DFT results

Task: estimate the PBE+D3(BJ) result for Hg5ZnS6 (Pm) (lattice parameters set to CdHg5S6 values).
Answer: calculated VBM–CBM gap 0.00 eV

Q: What does PBEsol give for Al2Li3 (R-3m) (+3% (0001) biaxial strain, out-of-plane dimension fixed)?
A: The mean density of states in a window of roughly ±0.2 eV centred on E_F is 0.207 states/eV per atom, the E_strain is 10.96 meV atom⁻¹ and the average in-plane stress (tensile positive) is 3.406 GPa.

Task: estimate the GW (G₀W₀@PBE) result for GeSi3O8 (Immm).
Answer: calculated minimum vertical band gap 6.587 eV

Q: What does PBE give for HfSi2O6 (C222) (-2% axial strain in the [010] direction)?
A: The E_strain is 1.595 meV atom⁻¹ and the uniaxial stress (tension positive) is -1.454 GPa.